With RPBE on r2SCAN geometries, we obtain for substitutional La on the Zr site in amorphous Zr<sub>41</sub>Si<sub>11</sub>N<sub>48</sub> (mean of the per-site values) (remark: not checked against measurements; a learned potential made the glass; some hops differ from the host atom's; sites were chosen for an easy hop of the host's atom) a binding energy to a neighbouring Zr vacancy (positive if they attract) of 0.25 eV and an activation energy of the vacancy hop relative to Zr's own (barrier difference less binding) of -1.33 eV.
With PBEsol on r2SCAN geometries, we obtain for Li on Zr's site in amorphous Ni50Zr50 (mean over sites) (remark: not checked against measurements; a learned potential made the glass; only 1 site gave a value; sites were chosen for an easy hop of the host's atom) a binding energy to a neighbouring Zr vacancy (positive if they attract) of -0.15 eV and a barrier to hop into a neighbouring Zr vacancy of 0.11 eV.
Calculations on Bi on Zr's site in amorphous Ru50Zr50 (mean over sites) with RPBE on r2SCAN geometries (remark: not checked against measurements; a learned potential made the glass; only 1 site gave a value; sites were chosen for an easy hop of the host's atom) yield a binding energy to a neighbouring Zr vacancy (positive if they attract) of 0.31 eV and a barrier to hop into a neighbouring Zr vacancy of 0.23 eV.
With RPBE on r2SCAN geometries, we obtain for substitutional Sb on the Zr site in amorphous ZrB<sub>2</sub> (mean of the per-site values) (remark: not checked against measurements; a learned potential made the glass; some hops differ from the host atom's; sites were chosen for an easy hop of the host's atom) a binding energy to a neighbouring Zr vacancy (positive if they attract) of 0.42 eV and an activation energy of the vacancy hop relative to Zr's own (barrier difference less binding) of -0.92 eV.